Formula, Case, Method, Remark, "log10(θ) at adsorption-desorption equilibrium for the intact molecule, 250 °C, reactions ignored"
amorphous HfO2 with 6.7 OH per 100 Å² of surface, "methoxo(methyl)bis(methylcyclopentadienyl)hafnium adsorbed on a full inhibitor layer of acetylacetone (enol) (bound by Hacac + OH* → C5H7O2* + H2O; 3.3 per nm²), 1.19 nm² cell, gas at 10 Pa", transition-state theory on rev-vdW-DF2//r2SCAN+rVV10, not checked against measurements; one patch of a glass that a learned potential made; with estimated vibrations, -9.3
clean (100) surface of TiN, "ZrCl4 adsorbed, 1.16 nm² cell, gas at 10 Pa", transition-state theory on optB88-vdW//r2SCAN+rVV10, not checked against measurements, 0.0